optB88-vdW//rev-vdW-DF2 run on NO adsorbed on (100)-oriented CoSi with Co/Si termination after predeposition of 15.4 Si atoms/nm², surface cell area 1.17 nm² (remark: the same calculation in rev-vdW-DF2 missed its lab check on clean surfaces; the surface itself rearranges) finished: adsorption energy (negative if bound) = -2.89 eV, change in adsorption energy from the clean surface (positive if weaker) = -0.42 eV
r²SCAN+rVV10//rev-vdW-DF2 run on BHF2/Ru(0001) adsorption system (remark: the same calculation in rev-vdW-DF2 missed its lab check) finished: adsorption energy (negative if bound) = -1.29 eV, formation energy (against HF(g), BH3(g) and H2(g)) = -4.30 eV
r²SCAN+rVV10 run on HCl adsorbed on AlN(10-10), with one NH2 on each top Al and one H on each top N, coverage 1.08 per nm², intact (remark: not checked against measurements; at best metastable, as a reacted form is lower in r2SCAN+rVV10) finished: adsorption energy (negative if bound) = -0.18 eV
r²SCAN+rVV10 run on AlMe2F adsorbed on hydroxylated α-Al2O3(0001), with 15.3 bridging OH per nm², coverage 0.73 per nm², intact (remark: not checked against measurements; counts from the monomer, though the vapour can be largely dimers) finished: adsorption energy (negative if bound) = -2.06 eV
HSE06-D3//r²SCAN+rVV10 run on Si(nPr)Cl3 adsorbed on bare α-MoO3(010), adsorbed as the whole molecule, 0.77 per square nanometre (remark: not checked against measurements) finished: adsorption energy (negative if bound) = -0.52 eV
HSE06-D3//r²SCAN+rVV10 run on NF3 on a β-Si3N4(0001) substrate with NH2 and NH areal densities of 6.0 and 6.0 nm⁻², respectively, adsorbed as the whole molecule, 0.67 per square nanometre (remark: not checked against measurements) finished: adsorption energy (negative if bound) = -0.16 eV
RPBE-D3//r²SCAN+rVV10 run on AsH3 adsorbed on bare MgO(100), coverage 0.71 per nm², intact (remark: not checked against measurements) finished: adsorption energy (negative if bound) = -0.40 eV
ωB97M-V//r²SCAN+rVV10 run on SiMe3(NMe2) adsorbed on fluorinated bixbyite In2O3(111), with 3.4 bridging F per nm², adsorbed as the whole molecule, 0.56 per square nanometre (remark: not checked against measurements) finished: adsorption energy (negative if bound) = -1.41 eV
ωB97M-V//r²SCAN+rVV10 run on octafluorocyclobutane adsorbed on hydroxylated monoclinic HfO2(-111), with 2.3 terminal OH, 2.3 bridging OH and 2.3 H2O per nm², adsorbed as the whole molecule, 0.76 per square nanometre (remark: not checked against measurements) finished: adsorption energy (negative if bound) = -0.55 eV
r²SCAN+rVV10//rev-vdW-DF2 run on HCOOH/Rh(111) adsorption system (remark: the same calculation in rev-vdW-DF2 missed its lab check; some starts fell apart, so it may be short-lived; the slab's lower magnetic state isn't used) finished: adsorption energy (negative if bound) = -0.93 eV, formation energy (against H2O(g), CH4(g) and H2(g)) = 1.32 eV
rev-vdW-DF2 run on CO2 adsorbed on Si-terminated MnP-type RhSi(011) (axes b < a < c) (remark: this method missed its lab check) finished: adsorption energy (negative if bound) = -0.76 eV, formation energy (against H2O(g), CH4(g) and H2(g)) = 1.22 eV
ωB97M-V//r²SCAN+rVV10 run on CF3COOH adsorbed on Si(111), with one H on each top Si atom, coverage 0.87 per nm², intact (remark: not checked against measurements; at best metastable, as a reacted form is lower in r2SCAN+rVV10) finished: adsorption energy (negative if bound) = -0.27 eV